DFT results

With r2SCAN+rVV10, we obtain for C10H16N10S2Zn [C2/c, #15] an enthalpy of formation of -0.06 eV per atom.

With r2SCAN+rVV10, we obtain for Ba2C2At [C2/c, #15] a perceptual lightness L* of 38, an a* value of 11, a CIELAB b* of 6 and a chroma (C*_ab) of 12.

With DFT (r2SCAN), we obtain for YbBPO5 [P3221] a bulk elastic modulus of 110 GPa.

With DFT (r2SCAN), we obtain for Ba2SrWO6 [I4/m, #87] a magnitude of e²qQ/h at the Sr site of 3.01 MHz, a highest-frequency Sr NQR line of 0.502 MHz, an EFG tensor eigenvalue V_zz for W of 1.70 ×10²¹ V/m² and an EFG asymmetry parameter η at the W site of 0.00.

Calculations on W2Fe3Co [P6_3/mmc, #194] with DFT (r2SCAN) yield a d(log moment)/d(log volume) of 1.20 and a hydrostatic bulk modulus of 230 GPa.

Calculations on Sr2BiMnS5 [Cmc2_1, #36] with DFT (r2SCAN) yield a bulk elastic modulus of 47 GPa.

Calculations on Y3CuGa12 [P4/mmm, #123] with DFT (r2SCAN) yield a d_NN(Cu–Ga) of 2.72 Å, a shortest Ga–Ga bond length of 2.72 Å and a d_NN(Y–Ga) of 2.95 Å.

Calculations on IrPtZn2 [P4/mmm, #123] with DFT (r2SCAN) yield an enthalpy of formation of -0.42 eV per atom.

Calculations on YPtAuGa2 [P4/nmm, #129] with DFT (r2SCAN) yield an Im ε_inter at ħω = 0.5 eV of 88, an Im ε_inter at ħω = 0.75 eV of 49, an Im ε_inter at ħω = 1 eV of 36, an Im ε_inter at ħω = 1.25 eV of 26, an Im ε_inter at ħω = 1.5 eV of 19 and an Im ε_inter at ħω = 2 eV of 11.

Calculations on NiMnS3 [R-3, #148] with DFT (r2SCAN) yield a Ni 3d orbital occupancy per atom of 8.5, an occupied Ni 3d band center relative to the Fermi level of -2.78 eV, a Mn 3d orbital occupancy per atom of 5.3, an occupied Mn 3d band center relative to the Fermi level of -3.57 eV, a S 3p orbital occupancy per atom of 4.7 and an occupied S 3p band center relative to the Fermi level of -3.76 eV.

Calculations on ordered Hg0.8Cd0.2Se [I-4m2, #119] with r2SCAN+rVV10 yield a Hg 5d orbital occupancy per atom of 10, an occupied Hg 5d band center relative to the Fermi level of -6.59 eV, a Cd 4d orbital occupancy per atom of 10, an occupied Cd 4d band center relative to the Fermi level of -8.25 eV, a Se 4p orbital occupancy per atom of 5.0 and an occupied Se 4p band center relative to the Fermi level of -2.48 eV.

Calculations on CeCl3·7H2O [P-1, #2] with r2SCAN+rVV10 shifted to the HSE06 gap yield a direct optical absorption onset E_onset at 1 μm⁻¹ of 7.82 eV, a theoretical blueshift of the absorption onset from the bandgap of 3.06 eV, a direct optical absorption onset E_onset at 10 μm⁻¹ of 8.79 eV, an α at 589 nm (direct transitions only) of 0.00 per μm and an ideal solar cell efficiency for a 0.5 μm thick absorber with direct absorption only of 0.0 %.

With DFT (r2SCAN), we obtain for Na2MgZn2Se4 [C2/m, #12] a conduction-band effective mass of 0.21 m0.

With DFT (r2SCAN), we obtain for MgAg3Al3 [R-3, #148] an enthalpy of formation of -0.05 eV per atom.

Calculations on CaYNi2 [R3m, #160] with r2SCAN+rVV10 yield an Im ε_inter at ħω = 0.5 eV of 55, an Im ε_inter at ħω = 0.75 eV of 35, an Im ε_inter at ħω = 1 eV of 29, an Im ε_inter at ħω = 1.25 eV of 24, an Im ε_inter at ħω = 1.5 eV of 20 and an Im ε_inter at ħω = 2 eV of 12.

With DFT (r2SCAN), we obtain for Sc3Rh4Sn [R-3m] an Im ε_inter at ħω = 3 eV of 8.6 and an Im ε_inter at ħω = 5 eV of 14.